DFT results

tetragonal O3PbTi
functional: r2SCAN
binding energy of a hydrogen-like acceptor: 8.42 meV
orbital radius of a hydrogen-like acceptor: 24.0 Å
binding energy of a hydrogen-like donor: 30.64 meV
orbital radius of a hydrogen-like donor: 6.4 Å
static permittivity that screens a point charge: 36.6